DFT results

crystal & system & method & remark & P.E. w.r.t. the resting slab and a non-interacting projectile [eV] \\
\hline
dimerized Si(100) (2×1) with a single Cl chemisorbed on every dimer atom & one impact of a neutral 75 eV Ar atom, incident along the normal, aimed at a point 0.1 Å from the middle of the widest gap between the top atoms, on a line that passes 1.90 Å from Si 1.2 Å below the top and 0.15 Å from Si 2.5 Å below the top, slab at 0 K, at the moment of the greatest force on the projectile & RPBE on r2SCAN geometries & not checked against measurements; one trajectory, not a mean & 35.39 \\
fluorinated monoclinic HfO2(-111), with 18.3 F per nm², after adding 3.1 HF per nm² & one impact of a neutral 25 eV Ar atom, incident along the normal, aimed at a point 0.1 Å from the highest Hf atom, on a line that passes 0.82 Å from F 1.7 Å above the top and 0.10 Å from Hf at the top, slab at 0 K, at the moment of the greatest force on the projectile & RPBE on r2SCAN geometries & not checked against measurements; one trajectory, not a mean & 7.31 \\